{"compound": "chromium disulfide", "system": "2D sheet", "method": "GGA-PBEsol", "remark": "not the ground state", "work function [eV]": 5.7}
{"compound": "YLaP2", "space_group": "R-3m", "method": "GGA-PBEsol", "average volume per atom [Å^3/atom]": 24}
{"compound": "Pd2RuV", "space_group": "P4/mmm", "method": "TM", "heat of formation [eV/atom]": -0.1}
{"compound": "TlRb2Cl5", "space_group": "I4mm", "system": "with the lattice vectors of Cs2TlCl5", "method": "GGA-PBEsol", "lowest photon energy hν with α ≥ 10 μm⁻¹ [eV]": 2.903, "reflectance (589 nm) [%]": 10.30, "refractive index n (λ = 589 nm)": 1.945, "extinction coefficient at 589 nm": 0.000, "refractive index n (λ = 193 nm)": 1.998, "extinction coefficient at 193 nm": 0.252}
{"compound": "CSe2", "space_group": "Pnma", "method": "TASK", "remark": "doubtful", "electron band mass [m0]": 1.71}
{"compound": "Ni2AuCuCo", "space_group": "P4mm", "method": "HISS", "net spin moment [μB per atom]": 0.8}
{"compound": "wolframite-type MgMoO4", "space_group": "P2/c", "method": "r²SCAN", "unit-cell edge length a [Å]": 4.682, "b [Å]": 5.694, "c-axis lattice parameter [Å]": 4.888, "density [g/cc]": 4.696, "avg. NN distance rNN [Å]": 1.858, "conventional unit-cell parameter β [deg]": 90.03}
{"compound": "In2PbO4", "space_group": "Fd-3m", "method": "r²SCAN", "bulk modulus K [GPa]": 132}